| crystal | space group | case | functional | remark | result |
|---|---|---|---|---|---|
| gas-phase ion-pair formation e⁻ + CrO2H(NMe2) → CrO2(NMe2)⁺ + H⁻ + e⁻ | - | - | CCSD(T)//ωB97X-D3(BJ) | not checked against measurements; some of this molecule's thresholds have a large triples correction | Eth (thermochemical, 0 K) 10.91 eV |
| Ir(CH2CHCH2)3* + O* → Ir(CH2CHCH2)2(CH2CHCH)* + OH* step on the (100) surface of Ir | - | - | optB88-vdW//rev-vdW-DF2 | the same calculation in rev-vdW-DF2 missed its lab check; a lower path, on which other bonds change too, may exist | Ea relative to separately adsorbed reactants 0.39 eV |
| O2 on β-Si3N4(0001) with 6.0 Cl and 6.0 NH per nm² | - | coverage 0.67 per nm², intact | r²SCAN+rVV10 | - | closest nonbonded contact between adsorbate O and surface Cl 3.38 Å; largest change in d(O–O) from the free to the adsorbed molecule 0.001 Å |
| silicon (Si) | Fd-3m, No. 227 | V replacing Si at a full screw dislocation, Burgers vector 1/2⟨110⟩, line along ⟨110⟩, core structure: glide set, reconstructed with a double period, one defect per 15.4 Å of line | DFT (r2SCAN) | this method missed its lab check | dislocation binding energy for a Fermi level 0.21 eV above the valence band maximum, positive if attractive 1.02 eV; dislocation binding energy for a Fermi level 0.57 eV above the valence band maximum, positive if attractive 0.94 eV |
| diffusion of the pair of substitutional S and a vacancy on Si sites along the (101) twin boundary in C54 TiSi2 | - | with a the shortest axis and c the longest | DFT (PBEsol) | not checked against measurements | energy of the defect at the boundary minus that of the same defect in bulk TiSi2 -1.22 eV |
| gaseous RuMe | - | name: methylruthenium | binary-encounter-Bethe (BEB) theory on G0W0 levels//ωB97X-D3(BJ) | not checked against measurements | total ionization cross section at an incident electron energy of 50 eV 11.4 Å²; total ionization cross section at an incident electron energy of 70 eV 11.7 Å²; total ionization cross section at an incident electron energy of 100 eV 11.1 Å²; total ionization cross section at an incident electron energy of 200 eV 8.72 Å²; total ionization cross section at an incident electron energy of 500 eV 5.10 Å²; total ionization cross section at an incident electron energy of 1000 eV 3.09 Å² |
| amorphous multicomponent oxide with In, Ga and Zn cations in a mole ratio of 1:3:6 | - | O atom (bonded to 1 Ga and 2 Zn; 2.97 Å from the defect) at an O vacancy holding two H (charge +2; as one H on metal and a hydroxyl; the missing O was bonded to 4 Zn; nearest metals Zn at 1.8 Å, Zn at 2.1 Å, Zn at 2.7 Å, Zn at 2.9 Å and Ga at 3.5 Å) | LAK on r²SCAN geometries | such values missed their lab check; a learned potential made the glass | C_Q(¹⁷O) 3.89 MHz |
| the reaction PF3* → PF2* + F* on Rh(100) | - | - | harmonic transition-state theory on RPBE//rev-vdW-DF2 | - | log10 of the forward rate constant in s⁻¹ at 200 °C 1.5; log10 of the forward rate constant in s⁻¹ at 300 °C 3.4; log10 of the forward rate constant in s⁻¹ at 400 °C 4.8; common logarithm of the rate constant of the back reaction in s⁻¹ per site, at 300 °C and unit coverages 5.1; log10 of the reactive sticking coefficient at 300 °C -2.6 |
| bare tetragonal SrTiO3(001), SrO-ended | - | ordered monolayer of the alcohol C4H10O (R-OH → RO* + H*, R = butyl, H* on a surface anion), 4.95 molecules per nm², 3 per cell | BEEF-vdW on rev-vdW-DF2 geometries | this kind of calculation missed its lab check; such changes were mostly too negative | ΔWF upon coating (vacuum-level offset, band bending not included) 1.98 eV |
| clean ruthenium (0001) surface | - | ordered monolayer of the phosphonic acid C10H6F17O3P (R-PO(OH)2 → RPO3H* + ½ H2, R = 1H,1H,2H,2H-perfluorodecyl), 2.65 molecules per nm², 1 per cell | r²SCAN+rVV10 on rev-vdW-DF2 geometries | this kind of calculation missed its lab check; such changes were mostly too negative | ΔWF upon coating -1.40 eV |
| extra H atom placed interstitially in amorphous In-Ga-Sn-Zn oxide with In:Ga:Sn:Zn = 2:1:1:2 | - | - | HISS | a learned potential made the glass; not checked against measurements; some of its traps are shallow in r2SCAN, and may ionise in a larger cell | site-to-site spread (1σ) in the energy of an OH group next to two trapped electrons, referenced to the hydride, for charge state -1 0.52 eV |
| alpha-quartz SiO2 | P3221 | Zr on Si's site next to interstitial F, charge 0, spin 1/2, about C1 symmetry, nucleus: Si with 4 O at 1.61 Å, 3.32 Å from the atom with the most spin | PBEsol on HSE06 geometries | the isotropic part lacks core polarization | ²⁹Si Fermi contact term 2.96 MHz; ²⁹Si dipolar hyperfine coupling T (A∥ = a_iso + 2T) -0.33 MHz |
| amorphous Ga-Zn mixed oxide with a molar Ga-to-Zn ratio of 1:1 | - | O atom (bonded to 2 Ga and 1 Zn; 3.18 Å from the defect) at an O vacancy (charge 0; the missing O was bonded to 1 Ga and 3 Zn; nearest metals Zn at 1.5 Å, Zn at 1.6 Å, Zn at 1.9 Å, Ga at 1.9 Å and Zn at 3.7 Å) | DFT (r2SCAN) | not checked against measurements; a learned potential made the glass; with the core hole its sign may differ | O 1s binding energy shift without final-state effects, relative to the O average in the defect-free film 0.05 eV; initial-state ΔBE(O 1s) vs. the same atom without the defect 0.07 eV |
| amorphous multicomponent oxide with In, Ga and Zn cations in a mole ratio of 1:4:1 | - | Zn atom (neighbours O at 1.92, 1.92 and 1.93 Å; H at 1.67 Å; nearest metal Zn at 2.62 Å; 1.67 Å from the defect) at an O vacancy holding two H (charge +2; as one H on metal and a hydroxyl; the missing O was bonded to 1 In, 1 Ga and 2 Zn; nearest metals Zn at 1.9 Å, Zn at 2.0 Å, Ga at 2.2 Å, In at 2.4 Å and Ga at 3.5 Å) | DFT (r2SCAN) | not checked against measurements; a learned potential made the glass; the structure isn't a minimum in HSE06; without the cell's charged background, about 0.2 eV higher per unit of positive charge; with the core hole its sign may differ | Zn 1s binding energy shift without final-state effects, relative to the Zn average in the defect-free film 0.81 eV; initial-state ΔBE(Zn 1s) vs. the same atom without the defect 0.82 eV |
| Al3Pd2 | P-3m1, No. 164 | unsupported (0001) film with a thickness of 3.1 nm, made, 30 atomic layers, both faces Al-terminated and cut 1.02 Å above the next Pd layer, 300 K, current along [1-100] | PBEsol + non-self-consistent spin-orbit coupling on rescaled r²SCAN geometries | not checked against measurements | G_ball/W (ΔEF = -0.2 eV) 22.7 G₀/nm; G_ball/W (ΔEF = -0.1 eV) 22.9 G₀/nm; G_ball/W (ΔEF = +0.1 eV) 20.0 G₀/nm; G_ball/W (ΔEF = +0.2 eV) 20.2 G₀/nm |
| titanium (Ti) | P6_3/mmc, No. 194 | Ca at a substitutional site | RPBE on r²SCAN geometries | not checked against measurements | E_sol(Ca) vs. bulk Ca 2.04 eV |